Computed values

We ran r²SCAN-D4//ωB97X-D3(BJ) on the removal of one chlorine atom from an isolated C₂Cl₄ molecule to leave CCl₂CCl (parent molecule: tetrachloroethylene) (remark: not checked against measurements) and found that its bond dissociation energy at 0 K is 3.65 eV.
We ran r²SCAN-D4//ωB97X-D3(BJ) on the gas-phase dissociation NHCl2 → NHCl + Cl (remark: not checked against measurements) and found that its bond dissociation energy at 0 K is 1.87 eV.